HSE06@PBE predicts that Ga$_6$PAs$_5$ (No. 8) has a calculated band gap of 1.1 eV.

GGA-PBEsol predicts that the zinc manganese telluride ZnMnTe$_2$ (No. 47) has a density of electronic states g(E) within roughly 0.4 eV on either side of the Fermi level of 0.307 states/eV per atom and a highest spin moment of any atom of 3.811 μB.